Computed values

## clean Cu(111) surface, tetrakis(ethylmethylamido)hafnium adsorbed on a full inhibitor layer of ethanol (bound by EtOH → C2H5O* + ½ H2; 4.7 per nm²), less one molecule per cell,, slab cell with a surface area of 1.48 nm²
r2SCAN+rVV10 results
minimum H(molecule)–Cu(surface) distance: 2.65 angstrom
height of the precursor Hf atom above the topmost heavy atom of the undisturbed layer: 3.0 angstrom
adsorbate net charge from Bader analysis: -0.02 e